Task: estimate the HSE06 hybrid DFT result for Pb4GeS2Se3 in R-3m, no. 166.
Answer: C33 86.94 GPa, C44 48.53 GPa, ν_VRH 0.247, longitudinal sound velocity v_l (polycrystalline) 3.666 km s⁻¹, aggregate shear-wave velocity V_S 2.124 km s⁻¹ and Debye temperature Θ_D from the average sound velocity 234.7 K

Task: estimate the BEEF-vdW result for Ti3Pd5 in P4/mmm, no. 123.
Answer: C33 225.9 GPa, C44 57.93 GPa and ν_VRH 0.372

Task: estimate the r2SCAN meta-GGA result for Cr3N2 in R-3c, no. 167.
Answer: C33 520.3 GPa, C44 156.8 GPa, ν_VRH 0.295, longitudinal sound velocity v_l (polycrystalline) 8.838 km s⁻¹, aggregate shear-wave velocity V_S 4.766 km s⁻¹ and Debye temperature Θ_D from the average sound velocity 762.9 K

Q: What does HSE06 hybrid DFT give for FeCo2Al3 in I4/mmm?
A: The C33 is 392.0 GPa, the C44 is 159.1 GPa, the ν_VRH is 0.199, the longitudinal sound velocity v_l (polycrystalline) is 8.031 km s⁻¹, the aggregate shear-wave velocity V_S is 4.921 km s⁻¹ and the Debye temperature Θ_D from the average sound velocity is 723.7 K.